Computed values

formula, space group, functional, remark, B/G ratio, longitudinal wave velocity [km/s], transverse sound velocity [km/s], mean sound speed [km/s], Debye temperature [K], theoretical minimum κ_L [W/mK]
TiPd, P4/mmm, r²SCAN, "metallic, and in good metals electrons carry most of the heat", 2.60, 5.50, 2.77, 3.11, 372, 0.99
monoclinic CaY5S6 (calcium yttrium sulfide), C2/m, r²SCAN, "metallic, and in good metals electrons carry most of the heat", 1.82, 6.05, 3.41, 3.79, 407, 0.93
hexagonal Ti6AlBi2 intermetallic, P-62m, r²SCAN, "metallic, and in good metals electrons carry most of the heat", 1.92, 5.03, 2.79, 3.11, 346, 0.82
orthorhombic BaIn2Te4 (barium indium telluride), Cccm, r2SCAN+rVV10, -, 1.66, 2.79, 1.61, 1.79, 159, 0.30
tetragonal ScMg2Pt9 intermetallic, P4/mmm, r²SCAN, "metallic, and in good metals electrons carry most of the heat", 2.32, 4.45, 2.33, 2.61, 312, 0.82
tetragonal TaMnRu2 intermetallic, P4/mmm, r²SCAN, "metallic, and in good metals electrons carry most of the heat", 1.96, 5.71, 3.15, 3.51, 427, 1.1
orthorhombic Fe5Co3 intermetallic, Cmmm, r²SCAN, "metallic, and in good metals electrons carry most of the heat", 1.67, 6.63, 3.83, 4.25, 562, 1.6
hexagonal Y3IrPtIn3 intermetallic, P-6, r²SCAN, "metallic, and in good metals electrons carry most of the heat", 2.32, 3.96, 2.07, 2.32, 242, 0.56
trigonal La2Ag2SnSi (lanthanum silver tin silicide), P3m1, r²SCAN, "metallic, and in good metals electrons carry most of the heat", 1.86, 4.12, 2.31, 2.57, 260, 0.56
pyrochlore Y2Mn2O7, -, r2SCAN+U, -, 1.70, 8.20, 4.71, 5.24, 699, 2.0
rhombohedral Ba2Mg3Ga intermetallic, R-3m, r²SCAN, "metallic, and in good metals electrons carry most of the heat", 1.65, 3.58, 2.07, 2.30, 218, 0.43
TiCoRuAl, F-43m, r²SCAN, -, 1.59, 7.26, 4.24, 4.71, 597, 1.6
orthorhombic CaYMn2O6 (calcium yttrium manganese oxide), Pmc2_1, r2SCAN+U, "metallic, and in good metals electrons carry most of the heat", 2.44, 7.47, 3.85, 4.31, 580, 1.7
YAu3Al3, P21/m, r²SCAN, "metallic, and in good metals electrons carry most of the heat", 2.65, 4.10, 2.05, 2.30, 258, 0.65
NH4NaMnP2O7·3H2O, Cc, r2SCAN+U, -, 1.80, 5.82, 3.29, 3.66, 527, 1.6
monoclinic KLi2(OH)3, P2_1/m, r2SCAN+rVV10, -, 1.85, 5.70, 3.20, 3.56, 506, 1.5
tetragonal CaSc2Pt2 intermetallic, I4/mmm, r²SCAN, "metallic, and in good metals electrons carry most of the heat", 4.01, 3.95, 1.71, 1.93, 204, 0.52
orthorhombic CaGaAl intermetallic, Pnma, r²SCAN, "metallic, and in good metals electrons carry most of the heat", 1.49, 5.52, 3.29, 3.64, 390, 0.87
monoclinic MnTeO4, P2_1/c, r2SCAN+U, -, 1.85, 6.61, 3.71, 4.13, 539, 1.5
Sr2Ag4Sb3As, P-4m2, r2SCAN+rVV10, "metallic, and in good metals electrons carry most of the heat", 3.50, 3.56, 1.62, 1.82, 186, 0.44
Ag3In2(PO4)3, C2/c, r²SCAN, -, 2.66, 5.13, 2.57, 2.88, 371, 1.1
trigonal Mg3AgZn8 intermetallic, P3m1, r²SCAN, "metallic, and in good metals electrons carry most of the heat", 1.82, 4.76, 2.68, 2.98, 354, 0.90
Tutton's salt Rb2Ni(SO4)2·6H2O, -, r2SCAN+U, -, 2.68, 4.03, 2.01, 2.26, 304, 0.92
tetragonal Ba3LaAu4 intermetallic, P4/mmm, r²SCAN, "metallic, and in good metals electrons carry most of the heat", 2.59, 2.66, 1.34, 1.50, 143, 0.30